Simulation summary

Crystal & Symmetry & Case & Theory & Energy of substitution [eV] \\
\hline
Cd3Se2Te & P31m, no. 157 & gallium substitutional on cadmium (next to 4 Se), substitution level 1/18 & PBEsol & 0.73 \\